Calculated properties

hexagonal GeSb4Te7 [P-3m1], Pd substitutional on Ge (PdGe), 1/4 substitution | rVV10 | substitutional energy: 0.31 eV
Ca2Ag4Al5 [Fmmm], Cd substituting for Al (site 3 of 3), 1 in 15 | SG4 (remark: doubtful: it includes the strain energy of another functional's geometry) | substitutional energy: 0.10 eV
orthorhombic AgCu3Al12 [Fmmm], Au substitutional on Cu (AuCu) (next to 4 Ag and 8 Al), 1/6 substitution | PBEsol (remark: doubtful: it relaxed to a cell whose proportions differ from the given one's by over 8%) | substitutional energy: -0.37 eV
monoclinic Ca2PtGe2 [C2/m], Pb substitutional on Ge (PbGe) (4-fold site), 1/12 substitution | PET-MAD-S 1.6 (machine-learned potential) | substitutional energy: 0.55 eV
tetragonal ordered TiIrCoGa0.5Al0.5 [P-4m2], Mn substitutional on Ti (MnTi) (site 1 of 2), 1/8 substitution | r2SCAN | substitutional energy: 0.96 eV
orthorhombic Ba2SiO4, Y substitutional on Ba (YBa) (7-fold site), 1/8 substitution | WC (remark: doubtful: it includes the strain energy of another functional's geometry) | substitutional energy: 1.31 eV
monoclinic Sc4CNSe2 [P2/m], Ti substitutional on Sc (TiSc) (next to 2 C and 1 N), 1/16 substitution | r2SCAN | substitutional energy: 0.87 eV
cubic LiRhGa2 [Fm-3m], Pd substitutional on Rh (PdRh), 1/8 substitution | r2SCAN+rVV10 | substitutional energy: 0.16 eV
tetragonal USbTe [P4/nmm], Hf substitutional on U (HfU), 1/8 substitution | HSE06 (remark: doubtful: it includes the strain energy of another functional's geometry) | substitutional energy: 1.18 eV
Zr4Co7Ge6 [Im-3m], Ni substituting for Ge, 1 in 12 | r2SCAN+rVV10 | substitutional energy: 1.61 eV
hexagonal TiPdGe [P-62m], Pb substitutional on Pd (PbPd), 1/9 substitution | r2SCAN | substitutional energy: 3.55 eV
tetragonal TiHfCN [P4mm], O substitutional on C (OC) (site 1 of 3), 1/12 substitution | r2SCAN | substitutional energy: -3.53 eV
D019 MoCo3 [P63/mmc], Ir substituting for Mo, 1 in 6 | AM05 (remark: doubtful: it includes the strain energy of another functional's geometry) | substitutional energy: 0.88 eV
Hf3Zr3C2N4 [P3m1], P substituting for C (next to 6 Zr), 1 in 6 | SevenNet-0 (machine-learned potential) | substitutional energy: 0.47 eV
orthorhombic Hf3CSb [Cmcm], O substitutional on C (OC), 1/6 substitution | r2SCAN+D3(BJ)-ATM | substitutional energy: -2.51 eV
monoclinic Cd3Hg4Te7 [Cm], Sb substitutional on Hg (SbHg) (site 2 of 4), 1/8 substitution | HSE06 (remark: doubtful: it includes the strain energy of another functional's geometry) | substitutional energy: 2.08 eV
tetragonal Sr2PtNSb [P4/mmm], Pb substitutional on Sb (PbSb), 1/6 substitution | optB88-vdW (remark: doubtful: it includes the strain energy of another functional's geometry) | substitutional energy: 1.12 eV
gamma′-Ni3Al [Pm-3m], Au substitutional on Al (AuAl), 1/8 substitution | PET-OMat-S (machine-learned potential) | substitutional energy: 2.40 eV
MgSiO3 post-perovskite [Cmcm], Ge substituting for Mg, 1 in 6 | MACE-MPA-0 (machine-learned potential) | substitutional energy: 4.73 eV
β-CoSO4, N substitutional on O (NO) (3-fold site), 1/32 substitution | r2SCAN (remark: not the ground state) | substitutional energy: 4.17 eV
orthorhombic ordered In0.5Al0.5P0.25As0.75 [Amm2], Sn substitutional on As (SnAs) (site 1 of 2), 1/12 substitution | HSE06 (remark: doubtful: it includes the strain energy of another functional's geometry) | substitutional energy: 2.29 eV
trigonal LaAgCdP2 [P3m1], Co substitutional on Ag (CoAg), 1/9 substitution | r2SCAN+rVV10 | substitutional energy: 0.29 eV
alpha-cristobalite GeO2, Se substitutional on O (SeO), 1/16 substitution | SevenNet-0 (machine-learned potential) | substitutional energy: 2.97 eV
RuTlOCl4, S substitutional on Cl (SCl) in a sheet, 1/16 substitution | PET-OMAD-S (machine-learned potential) | substitutional energy: 1.09 eV
HgZnC4N4Se4 [I-4], B substituting for C, 1 in 8 | HSE06 (remark: doubtful: it relaxed to a cell whose proportions differ from the given one's by over 8%) | substitutional energy: 0.81 eV
TiMo3S5Se3 [P3m1], Te substituting for Se (site 3 of 3), 1 in 9 | PET-OMAD-S (machine-learned potential) (remark: doubtful: it includes the strain energy of another functional's geometry) | substitutional energy: 0.81 eV
BeTi [Pm-3m], Zr substituting for Ti, 1 in 32 | HSE06 | substitutional energy: 0.33 eV
rhombohedral TiMo5Al2 [R-3m], Ga substitutional on Al (GaAl), 1/8 substitution | optB86b-vdW (remark: doubtful: it includes the strain energy of another functional's geometry) | substitutional energy: 0.21 eV
triclinic CaPt5Sb [P-1], Sn substitutional on Sb (SnSb), 1/6 substitution | HSE06 | substitutional energy: 0.00 eV
HfFe4Al [F-43m], Zr substituting for Hf, 1 in 4 | r2SCAN | substitutional energy: 0.03 eV
monoclinic ZrO2 [P21/c], Sb substituting for Zr, 1 in 16 | HSE06 | substitutional energy: 8.19 eV
SC16 GaAs [Pa-3], V substituting for Ga, 1 in 16 | SevenNet-0 (machine-learned potential) | substitutional energy: 0.86 eV